## Al1 Sc1 (Pm-3m), nickel diffusing by the vacancy mechanism, Sc-site substitutional–vacancy pair, vacancy also on the Sc site
optB86b-vdW on r²SCAN geometries results
remark: not checked against measurements; the whole cell distorts, so it may depend on the cell's size; an upper bound; activation energies built on it missed their lab check
migration barrier (in all three dimensions): 1.71 eV
top of the highest hop in which the guest moves (above the lowest guest-vacancy pair): 1.36 eV

## α-cristobalite SiO2(101) with 4.9 single silanols per nm², band of the Hf-O stretch of OH bonded to Hf (mixed with the bend of OH bonded to Hf; the 3rd highest in wavenumber of 3 such; 2 modes per cell) at the reacting site before the step Hf-O-H* + SiH(NMe2)3 → Hf-O-SiH(NMe2)2* + HNMe2 (earlier: HfCl4 binds at O-H and loses Cl as HCl, then H2O replaces the grafted group's Cl with OH, releasing HCl (three times)), 1.6 nm² cell
r²SCAN+rVV10 results
remark: such values missed their lab check in r2SCAN+rVV10
harmonic wavenumber (intensity-weighted mean): 546 cm-1
harmonic wavenumber with D in place of H: 496 cm-1

## antiparallel heterobilayer of MgBr2 on HfSe2 undergoing interlayer sliding from AbC AcB to AbC BaC, atomic planes listed from the bottom, A/B/C for anions, layers strained to share one in-plane unit cell
rev-vdW-DF2 results
remark: not checked against measurements
lattice constant: 3.769 Å
change in the electrostatic potential step (vacuum above minus below): -50.8 mV
switchable 2D polarization (half the magnitude of the change in the vertical dipole per area): 0.225 pC/m

## TiAl3 (I4/mmm), K migration by the vacancy mechanism, on Al's site, paired with a vacancy of Al
r2SCAN results
remark: this method missed its lab check
activation energy of diffusion at a fixed vacancy concentration: 0.90 eV

## tetragonal rutile SnO2, Re on Sn's site, net spin 2 μB at charge +1 and 3 μB at charge 0
DD-r²SCAN results
remark: from an extrapolated curve; such barriers missed their lab check, and real ones can be far lower
classical capture barrier from the configuration-coordinate curves (hole capture at charge 0): 1.09 eV

## the reaction SiBrI3* → SiBrI2* + I* on Si-terminated ZrSi2(021) (axes c < a < b)
RPBE//rev-vdW-DF2 results
remark: an adsorbed state has a lower form, perhaps behind a barrier; no saddle, as the path falls straight to the products; the reactant is unbound in this method, so this means little; the top lies below the separated reactants or products
energy of the proposed path's top above the adsorbed reactant: -0.37 eV

## Al2O3 on Al0.25Ga0.75N(0001), O atom (bonded to 3 Al at 1.74 to 1.79 Å; 2.9 Å from the defect's centre; 1.2 Å into the amorphous Al2O3 from the interface at the N face (000-1) of Al0.25Ga0.75N) at an N dangling bond (backed by three Al) with S in place of the N (charge 0; 0.7 Å into the Al0.25Ga0.75N from the interface at the N face (000-1) of Al0.25Ga0.75N) in a stack
PBEsol ΔSCF on HSE06 geometries results
remark: atoms' shifts narrowly missed their lab check; one small model of the interface; the glass has partly ordered
core-level O 1s binding-energy shift (relative to the mean line inside the amorphous Al2O3 without the defect): 0.50 eV
initial-state part of the O 1s shift (relative to the mean line inside the amorphous Al2O3 without the defect): 0.37 eV
final-state (screening) part of the O 1s shift (relative to the mean line inside the amorphous Al2O3 without the defect): 0.13 eV

## gas-phase reaction RuCp2 + Si(OH)(OSiH3)3 → RuCp(OH) + Si(OSiH3)3(cyclo[CHCHCHCHCH]), second reactant: a molecular model of a lone silanol; surface modeled: silica
PBE0-D3(BJ)//ωB97X-D3(BJ) results
remark: not checked against measurements
reaction enthalpy at 298 K: 346.4 kJ/mol

## the first intermediate in the aqueous cleavage of the Si-O bond of Si(OSi(OH)3)F2-OSi(OH)3 (a cluster model of SiO2) by HF2⁻, 3 further explicit waters, etchant at 1 mol/L, associative path; at this point: adduct
B3LYP-D4/C-PCM results
Si-O distance (bond to the leaving group): 1.656 Å

## Si(100)-2×1 slab with the dangling bond of every dimer atom saturated by one H, reaction Si-H* + Ge(NMe2)4 → Si-Ge(NMe2)3* + HNMe2 (ligand exchange on a hydrogen-ended surface), 1.18 nm² supercell
HSE06-D3(BJ)//r²SCAN+rVV10 results
remark: its k-points omit Γ, so the gap may be too wide
computed gap of the thin slab with its surface states (before the step): 2.12 eV
highest occupied level of the slab (before the step, relative to vacuum): -5.50 eV
lowest unoccupied level of the slab (before the step, relative to vacuum): -3.38 eV
computed gap of the thin slab with its surface states (after the step, with any gaseous product gone): 2.13 eV
highest occupied level of the slab (after the step, with any gaseous product gone, relative to vacuum): -5.27 eV
lowest unoccupied level of the slab (after the step, with any gaseous product gone, relative to vacuum): -3.15 eV

## amorphous In-Ga mixed oxide with a molar In-to-Ga ratio of 1:5, O atom (bonded to 1 In and 2 Ga at 1.82 to 2.52 Å), sample 5, generated by quenching, no defect introduced
r²SCAN with semicore states results
remark: such values missed their lab check; a learned potential made the glass; the sign means little, as η is near 1
quadrupole coupling C_Q of ¹⁷O: 5.62 MHz

## the aqueous equilibrium [Fe(C6H5O7)(H2O)3]⁻ ⇌ [Fe(C6H5O7)(OH)(H2O)2]²⁻ + H⁺, ligand, in any protonation state: citrate
r²SCAN-D4/SMD//B3LYP-D4 with no outer waters and a literature proton hydration energy results
remark: the same calculation in ωB97M-V/SMD missed its lab check; the method's mean absolute error on like measurements is 4.0 log units
pKa at 25 °C: 11.0